Calculated properties

Calculations on a 2D sheet of SnMoSe4 in Cm (1-layer slab) with rVV10 yield a formation enthalpy of -0.11 eV per atom.
Calculations on an In atom occupying a Ga lattice site (site 1 of 3) in FeGa in R-3m (1/13 substitution) with HISS yield a density of states within about 0.4 eV of the Fermi energy of 0.185 states/eV per atom, a spin polarisation near the Fermi level of -24.58 %, a total magnetization of the cell of 31.77 μ_B and a maximum spin magnetic moment on a single atom of 2.870 μ_B.
With DFT (r2SCAN), we obtain for LaY4Al5 in P4/mmm a formation enthalpy of -0.45 eV per atom.
Calculations on a Ni atom occupying a Pd lattice site in a sheet of FePd2O6 (1/8 substitution) with DFT (r2SCAN) (remark: doubtful: the cells may be in different spin or electronic states, so their differences needn't come from the stated change) yield a density of states within about 0.4 eV of the Fermi energy of 0.183 states/eV per atom, a spin polarisation near the Fermi level of -99.37 %, a total magnetization of the cell of 8 μ_B and a maximum spin magnetic moment on a single atom of 1.837 μ_B.
Calculations on a (10-10)-oriented surface of barium monoxide in P6_3/mmc (15.6-Å-thick slab) with DFT (PBEsol) yield an E_vac − E_CBM of 1.08 eV. Experiment gives BaO (Fm-3m) an electron affinity of 1 eV (single crystal, approximate value, optical).
Calculations on Fe6Co3Ni3Pt2 in Amm2 with DFT (r2SCAN) yield a density of states within about 0.4 eV of the Fermi energy of 0.699 states/eV per atom, a spin polarisation near the Fermi level of -61.95 %, a maximum spin magnetic moment on a single atom of 3.138 μ_B and a mixing energy relative to Fe3Co3Pt and Fe3Ni3Pt in the I4mm structure of 15.33 meV atom⁻¹.
With hybrid DFT (HSE06), we obtain for a Ca atom occupying a Ta lattice site (3-fold site) in tantalum mononitride in P-62m (1/18 substitution) a ΔE_sub of 2.65 eV.
Calculations on a (1 0 0)-oriented surface of InGaSSe in Pmn2_1 (11.7-Å-thick slab) with DFT (r2SCAN) yield a surface formation energy of 0.55 J/m^2.